compound  case  method  remark  result
reaction Mo(Cp)* → Mo(cyclo[CCHCHCHCH])* + H* on Mo/N-terminated β-Mo2N(001)  -  r²SCAN+rVV10//rev-vdW-DF2  the same calculation in rev-vdW-DF2 missed its lab check  forward barrier E$_a$,fwd, referenced to the adsorbed reactant 0.78 eV
wurtzite-type CoO(0001) surface with a bridging OH coverage of 5.7 nm⁻² (model of the native oxide of Co)  reaction MoCl5 → MoCl4* + Cl* at a full inhibitor layer of acetic acid (bound by AcOH + OH* → C2H3O2* + H2O; 5.7 per nm²), cell footprint 1.40 nm², gas pressure set to 10 Pa  transition-state theory on r²SCAN+rVV10  not checked against measurements; a higher saddle may lie on the way; from a constrained structure, not a true saddle; its electronic state is in doubt; the adsorbed precursor is ionized, so this holds only at about one per cell; the constraint may raise the top; with estimated vibrations  log₁₀ of the Arrhenius prefactor for the surface reaction starting from the adsorbed state, in s⁻¹, at 400 °C 12.1; log10 of the first-order rate constant for reaction of the adsorbed species, in s⁻¹, at 400 °C -5.9
reaction cyclo[CH2CHCHCHCHCH]* → C6H6* + H* on Si-terminated C49-TiSi2(021) (axes a < c < b)  -  rev-vdW-DF2  not checked against measurements; the surface itself rearranges  ΔE of reaction with adsorbates at infinite separation -0.10 eV
bare RuAl(110)  C atom (bonded to 3 H and N, and to Ru of the surface; one of 4 alike) of intact adsorbed Ta(NMe2)5, coverage 1.00 per nm²  r²SCAN+rVV10  at best metastable, as a reacted form is lower  d$_{min}$(C–H) 1.10 Å; longest C–H bond 1.12 Å; interatomic distance between bonded C and N atoms 1.45 Å; C(adsorbate)-Ru(surface) bond distance 2.57 Å; perpendicular height above the outermost heavy atom of the adsorbate-free substrate 2.6 Å
acetylacetone (enol) adsorbed on Si(110), with one H on each top Si atom  molecular adsorption, coverage 0.80 nm⁻²  r²SCAN+rVV10  not checked against measurements; at best metastable, as a reacted form is lower in r2SCAN+rVV10  adsorption energy, defined as E(adsorbate/surface) − E(surface) − E(free adsorbate) -0.40 eV
bare Cu(100)  ordered monolayer of the thiol C2H6S (R-SH → RS* + ½ H2, R = ethyl), 3.94 molecules per nm², 1 per cell  optB88-vdW on rev-vdW-DF2 geometries  not checked against measurements; noisy by about 0.05 eV  bare-substrate work function 4.82 eV
antipolar orthorhombic (Pbca) ZrO$_2$ doped with 6.25 cat.% Si  epitaxially strained to the (111) plane of the polar phase at 0% biaxial strain, in its own lowest-energy orientation, single Zr$_{30}$Si$_2$O$_{64}$ SQS  r²SCAN+rVV10  not checked against measurements  energy difference from the polar Pca2_1 film, E − E$_{film}$(Pca2_1) 26.8 meV per formula unit
clean Mo(110)  1,2,4-triazole adsorbed, lateral cell area: 1.12 nm²  transition-state theory on r²SCAN+rVV10  -  Arrhenius E$_a$ for molecular desorption at 250 °C 2.39 eV; log10 of the frequency factor for molecular desorption in s⁻¹ at 250 °C 18.5; log10 k$_{des}$ (k$_{des}$ in s⁻¹) for desorption of the intact molecule at 150 °C -9.9; log10 k$_{des}$ (k$_{des}$ in s⁻¹) for desorption of the intact molecule at 250 °C -4.5; log10 k$_{des}$ (k$_{des}$ in s⁻¹) for desorption of the intact molecule at 350 °C -0.8; log10 k$_{des}$ (k$_{des}$ in s⁻¹) for desorption of the intact molecule at 450 °C 1.8